Computed values

crystal, space group, case, functional, remark, ΔE_sub [eV]
KNa2Au3As2, #166, "strontium substituting for sodium (SrNa), 1 of 8 replaced", r²SCAN, doubtful, -0.75